[r²SCAN+rVV10] HgIn2Se4 [I-4]: bulk elastic modulus = 34 GPa
[r²SCAN] YScTi [P63/mmc, no. 194]: bulk elastic modulus = 52 GPa
[r²SCAN+rVV10] W2TeS3 [Pm]: bulk elastic modulus = 51 GPa
[r²SCAN+U] K2Cu3(SeO3)4 [P-1]: bulk elastic modulus = 23 GPa
[r²SCAN] PbHfO3 [Pbam]: bulk elastic modulus = 135 GPa; vs observed: bulk modulus = 142 GPa (orthorhombic perovskite)
[r²SCAN] PbTi2SnW2O12 [Pc]: bulk elastic modulus = 119 GPa
[r²SCAN] HfTi5N6 [C2/m, no. 12]: bulk elastic modulus = 287 GPa
[r²SCAN] Ca2InGa2GeSi2O12F [P21/m, no. 11]: bulk elastic modulus = 118 GPa
[r²SCAN] BaIr2P2 [I4/mmm, no. 139]: bulk elastic modulus = 110 GPa
[r²SCAN] Y2Tc3Ru [P63/mmc, no. 194]: bulk elastic modulus = 175 GPa
[r²SCAN+rVV10] YWB4 [Pbam]: bulk elastic modulus = 232 GPa
[r²SCAN] ordered Mg0.25Cd0.5Zn0.25Sb [P21, no. 4]: bulk elastic modulus = 46 GPa